Simulation summary

According to r²SCAN, Nb3W5 [P4/mmm] (no spin) has an average volume per atom of 16.6 Å³/atom.
According to r²SCAN+rVV10, Cu2MnHfS4 [Pna2_1] has an average volume per atom of 17.8 Å³/atom.
According to r²SCAN+rVV10, La2Ni2Se5 [P42/m] has an average volume per atom of 24.1 Å³/atom.
At the r²SCAN+rVV10 level, In2SiTe5 [P4_2/m] shows an average volume per atom of 35.5 Å³/atom.